Simulation summary

[AM05] stannite-type Ag₂ZnSnS₄, Cr_Ag defect, 25% Cr substitution (remark: doubtful: the moment doesn't fit the electron count, so bands are partly filled on this k-mesh): total spin moment per cell = 4.87 Bohr magnetons, max. atomic spin moment ms = 3.764 Bohr magnetons
[r²SCAN+rVV10] Ni2AgCu5 (Pmm2), (110) surface, 10.4 Å film: WF = 4.91 eV
[HSEsol] PdNi₃GeSi (P3m1): DOS within ~0.2 eV of EF = 0.364 states/eV per atom
[OFR2] Ba3Sc2ZrO9 (P-3m1), neutral O vacancy (next to 2 Sc), 30-atom cell, from the pure elements (remark: doubtful: it includes the strain energy of another functional's geometry): defect formation energy = 0.03 eV
[r2SCAN] ScV₂ (I4/mmm), (110) surface plane, thickness t = 9.0 Å: mean nearest-neighbor separation = 2.507 angstrom, height difference between the highest and lowest nuclei in the film = 7.188 angstrom, shortest interatomic distance d_min = 2.316 angstrom
[r²SCAN+D3(BJ)] V₄GaGeC₂ (P-6m2), (11-20) surface plane, thickness t = 7.3 Å: γ_surf = 3.11 J/m2
[r2SCAN] NaBa₂O₆At (Fm-3m): E_f = -1.95 eV atom⁻¹
[HSE06] Zr₃Nb₂CN₄ (Cm), neutral Vac_N defect (site 1 of 4), 30-atom supercell: DOS within ~0.4 eV of EF = 0.300 states/eV per atom
[LDA] Mg₃Ga₂GeO₈ (Cm), neutral Vac_O defect (site 8 of 8), 28-atom simulation cell, with respect to the elemental phases (remark: doubtful: it includes the strain energy of another functional's geometry): defect formation energy = 6.00 eV
[r2SCAN] Mn₂Sn₃O₈ (C2/m): cell volume per atom = 12.9 A^3/atom
[r²SCAN+rVV10] PdNiGe (P4/nmm), Mg_Pd defect, substitution level 1/8: DOS within ~0.4 eV of EF = 0.369 states/eV per atom
[HSE06] ScHfIrCu (F-43m), (110) surface plane, thickness t = 4.5 Å (remark: doubtful: it includes the strain energy of another functional's geometry): γ_surf = 1.55 J/m2
[r2SCAN] IrPd₅ (P-6m2), (11-20) surface plane, thickness t = 4.1 Å: mean nearest-neighbor separation = 2.598 angstrom, height difference between the highest and lowest nuclei in the film = 2.732 angstrom, shortest interatomic distance d_min = 2.404 angstrom
[rVV10] NbReS₄ (P-1): cell volume per atom = 19.6 A^3/atom
[r2SCAN] FeCo₂B (Pnma), (010) surface plane, thickness t = 9.8 Å: WF = 4.03 eV
[PBEsol] Co₂Pt₆Cu₅Ni₃ (C2) (remark: doubtful: it relaxed to a cell whose proportions differ from the given one's by over 8%): E_f = -0.05 eV atom⁻¹
[rev-vdW-DF2] Nb4InGaB2 (P-6m2): DOS within ~0.4 eV of EF = 0.340 states/eV per atom
[vdW-DF3-opt2] Ti₃Ru₄Al (Pmmm): DOS within ~0.4 eV of EF = 0.409 states/eV per atom
[HSE06] BaSeAsPO₈ (Cm): conduction-band effective mass = 0.82 mₑ
[r²SCAN+rVV10] Nb₂W₂S₅Se₃ (P1), As_Se defect (site 3 of 3), substitution level 1/6: energy of substitution = 1.64 eV
[HSE06] LiVTiSe4 (Cm), (010) surface, 3.5 Å film: max. atomic spin moment ms = 1.556 Bohr magnetons
[HSE06] Ru2Ir2CuAl3 (R-3m), (11-20) surface, 6.3 Å film: DOS within ~0.2 eV of EF = 0.532 states/eV per atom
[PBEsol] CaGeO3 perovskite (Pnma), Pd substituting for Ca, 1 in 8: energy of substitution = 8.07 eV
[MACE-MPA-0 (machine-learned potential)] BaCaPt (P4/nmm): bulk modulus K = 34 GPa
[HSE06] InAs (P4₂/mnm), (001) surface plane, thickness t = 10.8 Å: mean nearest-neighbor separation = 2.606 angstrom, height difference between the highest and lowest nuclei in the film = 9.083 angstrom, shortest interatomic distance d_min = 2.576 angstrom
[HSE06] TaW2Mo2 (R-3m) (remark: doubtful: it includes the strain energy of another functional's geometry): E_f = -0.07 eV atom⁻¹
[r2SCAN] AlB₃P₂As₂ (P3m1): theoretical band-gap energy = 0.00 eV
[r2SCAN] AlCl₃, two-dimensional crystal: CBM depth below vacuum = 2.00 eV
[r2SCAN] Cu₂Ti₃CrS₈ (R-3m), Te_S defect (next to 1 Cu and 3 Ti), substitution level 1/16 (remark: not the ground state): cell parameter a = 7.055 angstrom, unit-cell parameter c = 17.63 angstrom, average of the 4 shortest interatomic distances from the doping site = 2.646 angstrom, relative variation of the volume per atom = 2.634 %
[PBEsol] MoGeO4 (I41md), (110) surface, 4.5 Å film: total magnetic moment per atom = 0.00 Bohr magnetons per atom
[HSE06] LiCu₃ZrSe₄ (P-43m): ρ_calc = 5.008 g cm⁻³, mean nearest-neighbor separation = 2.520 angstrom, cell parameter a = 5.853 angstrom, Cu–neighbour distance averaged over the 4 closest atoms = 2.526 angstrom
[HSE06] HfIrCoAl (F-43m) (remark: doubtful: it includes the strain energy of another functional's geometry): E_f = -0.99 eV atom⁻¹